## glassy InGaZnO4, O atom (bonded to 3 Ga; 2.87 Å from the defect) at interstitial H (charge +1; as a hydroxyl; nearest metals Zn at 2.2 Å, Zn at 2.4 Å, In at 2.5 Å, Ga at 2.7 Å and Ga at 2.8 Å)
HSE06 on r2SCAN geometries results
remark: such values missed their lab check; a learned potential made the glass
nuclear quadrupole coupling constant C_Q of ¹⁷O: 3.34 MHz

## amorphous In-Ga oxide (In:Ga = 2:1), O atom (bonded to 3 In; 3.78 Å from the defect) at interstitial H (charge -1; as a hydroxyl; nearest metals Ga at 2.4 Å, In at 2.4 Å, Ga at 2.4 Å, In at 2.7 Å and Ga at 2.7 Å)
r²SCAN results
remark: such values missed their lab check; a learned potential made the glass; the structure isn't a minimum in HSE06; metals trap two of the electrons, and in HSE06 such forms are almost never as stable as charge +1
nuclear quadrupole coupling constant C_Q of ¹⁷O: 4.98 MHz
asymmetry ηQ of the quadrupole coupling tensor: 0.49

## amorphous multicomponent oxide with In, Ga and Zn cations in a mole ratio of 1:4:1, O atom (bonded to 2 Ga and 1 Zn at 1.84 to 1.96 Å), defect-free, quenched sample 1
HSE06 on r2SCAN geometries results
remark: such values missed their lab check; a learned potential made the glass
nuclear quadrupole coupling constant C_Q of ¹⁷O: 6.71 MHz

## amorphous In-Ga-Zn oxide (In:Ga:Zn = 1:1:2), O atom (of a hydroxyl; neighbours Zn at 1.99 Å (which has 4 O), Zn at 2.19 Å (5 O), In at 2.28 Å (6 O); H at 0.969 Å; 0.97 Å from the defect) at interstitial H (charge -1; as a hydroxyl; nearest metals Zn at 2.4 Å, Zn at 2.5 Å, In at 2.7 Å, Zn at 2.8 Å and Zn at 3.3 Å)
HSE06 on r2SCAN geometries results
remark: such values missed their lab check; a learned potential made the glass; metals trap two of the electrons, and in HSE06 such forms are almost never as stable as charge +1; includes a lasting rearrangement of the glass
nuclear quadrupole coupling constant C_Q of ¹⁷O: -6.42 MHz
asymmetry ηQ of the quadrupole coupling tensor: 0.72

## a-InZnO (In:Zn = 1:2), O atom (bonded to 1 In and 3 Zn; 3.15 Å from the defect) at an O vacancy holding one H (charge -1; as H on metal; the missing O was bonded to 1 In and 3 Zn; nearest metals In at 1.9 Å, Zn at 1.9 Å, Zn at 2.3 Å, Zn at 2.4 Å and Zn at 3.6 Å)
r²SCAN results
remark: such values missed their lab check; a learned potential made the glass; it may ionize in a larger cell; metals trap two of the electrons, and in HSE06 such forms are almost never as stable as charge +1; the sign means little, as η is near 1
nuclear quadrupole coupling constant C_Q of ¹⁷O: 1.49 MHz
asymmetry ηQ of the quadrupole coupling tensor: 0.99

## amorphous multicomponent oxide with In, Ga and Zn cations in a mole ratio of 3:1:1, O atom (bonded to 3 In; 2.85 Å from the defect) at interstitial H (charge -1; as a hydroxyl; nearest metals In at 2.7 Å, In at 2.7 Å, In at 3.0 Å, In at 3.3 Å and In at 3.5 Å)
HSE06 on r2SCAN geometries results
remark: such values missed their lab check; a learned potential made the glass; it may ionize in a larger cell; metals trap two of the electrons, and in HSE06 such forms are almost never as stable as charge +1
nuclear quadrupole coupling constant C_Q of ¹⁷O: 5.76 MHz

## a-GaZnO (Ga:Zn = 2:1), O atom (bonded to 2 Ga and 1 Zn; 3.26 Å from the defect) at an O vacancy holding one H (charge +1; as H on metal; the missing O was bonded to 3 Ga; nearest metals Ga at 1.8 Å, Ga at 2.0 Å, Ga at 2.3 Å, Zn at 3.2 Å and Ga at 3.3 Å)
LAK on r2SCAN geometries results
remark: such values missed their lab check; a learned potential made the glass
nuclear quadrupole coupling constant C_Q of ¹⁷O: 5.88 MHz

## a-GaZnO (Ga:Zn = 1:1), O atom (bonded to 2 Ga and 1 Zn; 3.26 Å from the defect) at interstitial H (charge -1; as H on metal; nearest metals Ga at 1.6 Å, Ga at 2.2 Å, Ga at 3.0 Å, Zn at 3.1 Å and Zn at 3.3 Å)
r²SCAN results
remark: such values missed their lab check; a learned potential made the glass; usually not the lowest form at this charge
nuclear quadrupole coupling constant C_Q of ¹⁷O: 5.70 MHz
asymmetry ηQ of the quadrupole coupling tensor: 0.50

## amorphous In-Ga-Zn oxide (In:Ga:Zn = 2:1:1), O atom (bonded to 2 In, 1 Ga and 1 Zn at 1.92 to 2.27 Å), defect-free, quenched sample 1
r²SCAN results
remark: such values missed their lab check; a learned potential made the glass
nuclear quadrupole coupling constant C_Q of ¹⁷O: -2.80 MHz
asymmetry ηQ of the quadrupole coupling tensor: 0.31

## a-InGaO (In:Ga = 3:1), O atom (bonded to 3 In and 1 Ga; to 2 In and 1 Ga without the defect; 2.75 Å from the defect) at interstitial H (charge -1; as H on metal; nearest metals In at 1.7 Å, Ga at 2.3 Å, In at 3.0 Å, Ga at 3.2 Å and Ga at 3.2 Å)
HSE06 on r2SCAN geometries results
remark: such values missed their lab check; a learned potential made the glass; the structure isn't a minimum in HSE06; usually not the lowest form at this charge; includes a lasting rearrangement of the glass
nuclear quadrupole coupling constant C_Q of ¹⁷O: -3.23 MHz

## glassy In2O3, O atom (bonded to 3 In; 2.76 Å from the defect) at interstitial H (charge +1; as a hydroxyl; nearest metals In at 2.6 Å, In at 2.7 Å, In at 2.8 Å, In at 2.9 Å and In at 3.1 Å)
HSE06 on r2SCAN geometries results
remark: such values missed their lab check; a learned potential made the glass
nuclear quadrupole coupling constant C_Q of ¹⁷O: 3.15 MHz

## amorphous multicomponent oxide with In, Ga and Zn cations in a mole ratio of 3:1:2, O atom (bonded to 3 In and 1 Ga; 2.89 Å from the defect) at interstitial H (charge -1; as H on metal; nearest metals Zn at 1.8 Å, In at 1.8 Å, Ga at 2.3 Å, Zn at 2.6 Å and In at 3.5 Å)
HSE06 on r2SCAN geometries results
remark: such values missed their lab check; a learned potential made the glass; usually not the lowest form at this charge; the sign means little, as η is near 1
nuclear quadrupole coupling constant C_Q of ¹⁷O: 1.98 MHz

## glassy Ga2O3, O atom (bonded to 3 Ga; 3.50 Å from the defect) at interstitial H (charge -1; as a hydroxyl; nearest metals Ga at 2.4 Å, Ga at 2.6 Å, Ga at 2.7 Å, Ga at 2.8 Å and Ga at 2.9 Å)
HSE06 on r2SCAN geometries results
remark: such values missed their lab check; a learned potential made the glass; metals trap two of the electrons, and in HSE06 such forms are almost never as stable as charge +1; includes a lasting rearrangement of the glass
nuclear quadrupole coupling constant C_Q of ¹⁷O: 5.76 MHz

## a-InZnO (In:Zn = 1:3), O atom (bonded to 1 In and 3 Zn; 3.52 Å from the defect) at an O vacancy holding one H (charge -1; as H on metal; the missing O was bonded to 1 In and 3 Zn; nearest metals Zn at 1.5 Å, Zn at 2.0 Å, Zn at 2.1 Å, In at 2.1 Å and In at 3.5 Å)
LAK on r2SCAN geometries results
remark: such values missed their lab check; a learned potential made the glass; it may ionize in a larger cell; metals trap two of the electrons, and in HSE06 such forms are almost never as stable as charge +1
nuclear quadrupole coupling constant C_Q of ¹⁷O: -1.16 MHz

## a-InZnO (In:Zn = 1:1), O atom (bonded to 1 In and 2 Zn at 1.90 to 2.08 Å), defect-free, quenched sample 4
r²SCAN results
remark: such values missed their lab check; a learned potential made the glass
nuclear quadrupole coupling constant C_Q of ¹⁷O: 4.20 MHz
asymmetry ηQ of the quadrupole coupling tensor: 0.50

## a-GaZnO (Ga:Zn = 1:2), O atom (bonded to 1 Ga and 2 Zn at 1.83 to 2.02 Å), defect-free, quenched sample 1
r2SCAN with semicore states results
remark: such values missed their lab check; a learned potential made the glass
nuclear quadrupole coupling constant C_Q of ¹⁷O: 4.88 MHz